Compound & System & Theory & Remark & Radial force constant of the shortest Li–O pair [eV/Å²] & Radial Li–O force constant k_r (2nd closest neighbouring O atom) [eV/Å²] & k_stretch(Li–O) for the 3rd nearest O [eV/Å²] & Spring constant along the line from lithium to the 4th closest oxygen atom [eV/Å²] & Spring constant along the line from lithium to the 5th closest oxygen atom [eV/Å²] & Spring constant along the line from lithium to the 6th closest oxygen atom [eV/Å²] \\
\hline
monoclinic HfO2 & Li substituting for Hf (Li_Hf), defect charge of -3 & r2SCAN & rough, as an atom is too loosely held to be harmonic & 1.5 & 0.4 & -0.5 & -1.0 & -1.1 & -1.0 \\